DFT results

AuInSn (space group P63mc) by SCAN+rVV10 -> formation enthalpy -0.2 eV/atom
SrCu2O2 (space group I41/amd), -1.6% uniaxial strain along [110] by r²SCAN+D4 (remark: doubtful: the differences between the cells may be largely numerical noise or rounding) -> mean clamped-ion dielectric constant 5.623
Cd2HfSnO6 (space group #146), +3% biaxial strain in the (0001) plane by r²SCAN -> frequency of the lowest Γ-point optical mode (negative values denote imaginary frequencies) 71.08 cm⁻¹, mean clamped-ion dielectric constant 4.626, mean long-wavelength refractive index 2.151, double refraction (ne − no) -0.096
MgBe2As2 (space group #164) by HSE06 -> theoretical minimum vertical band gap 3.218 eV
HfRuIrAl (space group #216) by HSEsol -> theoretical bandgap energy 0.6 eV
Sc3AlN4 (space group #221), at 2 GPa by GGA-PBEsol -> volume per atom 10 Å³ per atom
Al3Sc2Au2Zn (space group #115) by SevenNet-l3i5 (machine-learned potential) (remark: without LO-TO splitting) -> maximum zone-center phonon frequency (no LO-TO splitting) 264 cm⁻¹
Rb3BiF6 (space group #146) by HSE06 -> theoretical bandgap energy 6.3 eV
CaSnTe2 (space group #123) by GGA-PBEsol (remark: doubtful: the gap is so narrow that the bands may be inverted) -> effective mass of electrons 0.08 m0
LaPt3Al2 (space group P6/mmm) by GGA-PBEsol -> volume per atom 18 Å³ per atom
AsSeCl (space group #156), +3% biaxial strain in the (0001) plane by HSE06+D3 -> volume per atom 25 Å³ per atom
Hf2Si (space group #140), +1% uniaxial strain along [110] by PET-MAD-S 1.6 (machine-learned potential) -> total energy per atom referenced to zero strain 1.099 meV atom⁻¹, uniaxial stress (+ tensile, − compressive) 1.948 GPa
Mg2HfTiAg8 (space group #71) by r²SCAN -> theoretical bandgap energy 0.0 eV
MgHg2TeSSe (space group #4) by r²SCAN -> polycrystalline shear wave velocity 1.525 km/s, Debye characteristic temperature from elastic data 166.3 K
Ru2AlSi (space group #225), +1% uniaxial strain along [110] by N12-SX -> theoretical bandgap energy 0.0 eV
CuAlS2 (space group #5) by HSE06 -> theoretical bandgap energy 3.1 eV [expt.: CuAlS2 (chalcopyrite): band gap 3.5 eV (approximate)]